Calculated properties

[LDA] TaMoN2 [P-3m1], (10-10) surface, 7.4 Å film: average nearest-neighbor distance = 2.110 angstrom, slab thickness between the outermost nuclei = 6.178 angstrom, closest atom–atom distance = 2.076 angstrom